DFT results

Within HSE06 on r2SCAN geometries, an In atom (bonded to 6 O; to 5 O without the defect; 3.71 Å from the defect) at an O vacancy with one H 3.4 Å away (charge -1; as H on metal; the missing O was bonded to 3 In and 1 Zn; the metals nearest to the vacant site are In at 1.7 Å, In at 2.0 Å, In at 2.4 Å, In at 2.5 Å and Zn at 3.7 Å) in amorphous ternary oxide containing indium and zinc in a mole ratio of 5 to 1 (remark: such values missed their lab check, which had only other elements; a learned potential made the glass; the structure isn't a minimum in HSE06; it may ionize in a larger cell; metals trap two of the electrons, and in HSE06 such forms are almost never as stable as charge +1) is found to have a quadrupole coupling C_Q of ¹¹⁵In of -352 MHz.
An In atom (bonded to 5 O at 2.06 to 2.32 Å) (the higher in coupling of 2 such) in non-crystalline In–Ga–Zn oxide with [In]:[Ga]:[Zn] = 3:2:1 (non-defective cell, melt-quench realization 7) was studied in LAK on r2SCAN geometries (remark: such values missed their lab check, which had only other elements; a learned potential made the glass), where its quadrupole coupling C_Q of ¹¹⁵In equals 450 MHz.